First-principles data

Task: estimate the ωB97M-V/SMD//B3LYP-D4 result for the second saddle point on the path by which water cleaves the Si–O bond of the SiO₂ model compound Si(OH)F₂-OSiH₃ in aqueous solution (4 further explicit waters, in pure water, associative path; at this point: H transfer).
Answer: Si-O WBO (bond to leaving group) 0.65, partial charge on the central Si from IAO population analysis 1.96 e and partial charge on the leaving oxygen from intrinsic atomic orbital analysis -1.01 e

Task: estimate the ωB97M-V/SMD//B3LYP-D4 result for the third transition state in the aqueous cleavage of the Si-O bond of Si(CH3)F2-OSiH3 (a cluster model of a low-k organosilicate) by water (helped by H3PO4) (3 further explicit waters, etchant at 1 mol/L, associative path; at this point: Si-O breaks and H transfer).
Answer: Si-O WBO (bond to leaving group) 0.44, partial charge on the central Si from IAO population analysis 1.87 e and partial charge on the leaving oxygen from intrinsic atomic orbital analysis -0.96 e

Q: What does ωB97M-V/SMD//B3LYP-D4 give for the third transition state in the aqueous cleavage of the Si-O bond of SiF3-OTi(OH)3 (a cluster model of a silicate of Ti) by OH⁻ (3 further explicit waters, etchant at 1 mol/L, associative path; at this point: H transfer)?
A: The Si-O WBO (bond to leaving group) is 0.53, the partial charge on the central Si from IAO population analysis is 1.93 e and the partial charge on the leaving oxygen from intrinsic atomic orbital analysis is -0.77 e.

Task: estimate the ωB97M-V/SMD//B3LYP-D4 result for the second intermediate in the aqueous cleavage of the Si-O bond of Si(OSiH3)2(O⁻)-OSiH3 (a cluster model of SiO2 in an alkali) by acid hydrolysis with H3O⁺ (3 further explicit waters, etchant at 1 mol/L, associative path; at this point: adduct).
Answer: Si-O WBO (bond to leaving group) 0.48, partial charge on the central Si from IAO population analysis 1.85 e and partial charge on the leaving oxygen from intrinsic atomic orbital analysis -0.98 e